DFT results

compound & symmetry & functional & result & experiment \\
\hline
C2H4CdN8O2 & P-1 & r2SCAN+rVV10 shifted to the HSE06 gap & RI at 589 nm (almost normal to the bc plane) 1.55; refractive index n for 589 nm light polarised normal to (001) 1.88; refractive index along the b axis at 589 nm 1.96 & - \\
γ-MnO$_2$ & C2/m, #12 & r2SCAN+U shifted to the HSE06 gap & refractive index at 589 nm nearly normal to the ab plane 2.70; real part of the refractive index at 589 nm with the electric field 4° off the a axis 2.91; refractive index along the b axis at 589 nm 2.95 & MnO2 (phase not stated): refractive index = 2.25 (at 589 nm) \\